First-principles data

## KLiO21Si10 (No. 13)
r2SCAN+rVV10 results
net moment: 0.00 μB/atom

## Hf11Ni12Zr (No. 44)
r2SCAN results
mean energy of a set of vacancies: 2.25 eV

## Ag2BePbS4 (No. 82), (101) face
r2SCAN+rVV10 results
surface energy: 0.56 J/m2

## F2O2S (No. 42), (100) face
r2SCAN+rVV10 results
surface energy: 0.13 J/m2

## PbPt2Sm3Y2 (No. 111)
r2SCAN results
volume: 27.0 Å³/atom

## GeHf3O8 (No. 121), interstitial Li
the study of a defect (r2SCAN, against HSE06's band edges) results
defect's formation energy in mid-gap, under the growth that favours it: 1.60 eV
mid-gap cost of interstitial Li from its element: -0.61 eV

## MgBe3Po2Te2 (Pmm2)
r2SCAN+rVV10 results
bulk modulus: 50 GPa

## Au4Si2Sm (No. 65), (131) face
r2SCAN results
work function: 4.61 eV

## Co3Mn2NiSb4Ta2 (No. 5)
r2SCAN results
shear modulus: 74 GPa
Young's modulus: 189 GPa

## Cu2As2O7 (C2/c)
r2SCAN+U results
density: 4.69 g/cm³
energy above competing phases: 3 meV/atom
experiment: Cu2As2O7 (monoclinic): density = 4.67 g/cm³

## B2HfO5 (No. 60)
r2SCAN results
density: 5.05 g/cm³
energy above competing phases: 52 meV/atom
cohesive energy: 7.11 eV/atom

## hexagonal B2Ti
PBEsol results
net moment: 0.00 μB/atom

## Ga4GeSb2Te (No. 121)
HSE06+D3 results
energy of formation: -0.19 eV/atom

## SbCNS3F6 (P-1)
r2SCAN+rVV10 results
remark: the magnetic order is undecided
net moment: 0.08 μB/atom

## Ca8Cu7F32Pb (No. 1)
r2SCAN+U results
bulk modulus: 80 GPa

## GeNi (No. 63), (010) face
the study of adsorption in HSE06+D4 (starting from r2SCAN's structures) results
adsorption energy of H by HSE06+D4: 0.26 eV
adsorption energy of S by HSE06+D4: -0.92 eV
adsorption energy of H less that of S by HSE06+D4: 1.18 eV